{"formula": "Y3ScO6", "sg": "R-3", "xc": "GGA-PBEsol", "average volume per atom [A^3/atom]": 13.9}
{"formula": "Mg2PbS3", "sg": "P-3m1", "xc": "MACE-MPA-0 (machine-learned potential)", "bulk modulus [GPa]": 65}
{"formula": "CsZnCdBO3Cl2", "sg": "R3", "case": "at 1.5 GPa", "xc": "WC", "calculated minimum direct energy gap [eV]": 3.769}
{"formula": "Hf3Zr3PdSb2", "sg": "P-62m", "case": "+4.5% biaxial strain in the (0001) plane", "xc": "HSE", "N(E) within ~0.2 eV of E_F [states/eV per atom]": 0.360}
{"formula": "Ag2HgSiS3Te", "sg": "Cm", "case": "+1% biaxial strain in the (010) plane", "xc": "HSE", "lattice parameter along the a axis [Å]": 8.328, "b-axis length [Å]": 7.950, "unit-cell parameter c [Å]": 7.220, "mass density [g/cm^3]": 5.585, "mean nearest-neighbor separation [Å]": 2.353, "shortest Si–neighbor distance in the first coordination shell [Å]": 2.134}
{"formula": "Ga2TeSe4", "sg": "I4/m", "case": "+1% uniaxial strain along [001]", "xc": "PET-MAD-S 1.6 (machine-learned potential)", "average volume per atom [A^3/atom]": 27.0}
{"formula": "CdMgS2", "sg": "I-42d", "xc": "r²SCAN", "average electron effective mass [m0]": 0.24}
{"formula": "CCl4", "sg": "I-42m", "xc": "HSE06+D3", "calculated bandgap [eV]": 6.19}